{"formula": "InAs (F-43m) at 6.25% C occupancy of the As site (1.1×10²¹ C atoms per cm³)", "case": "neutral dopants periodically arranged on sites of -43m symmetry, undoped lattice constants from r2SCAN+rVV10", "xc": "r²SCAN", "remark": "not checked against measurements", "average C nearest-neighbor distance [Å]": 2.238, "displacement of the C atom from its ideal lattice site [Å]": 0.00, "mean bond distance between the atom to be replaced and its first neighbours in the perfect host crystal [Å]": 2.634}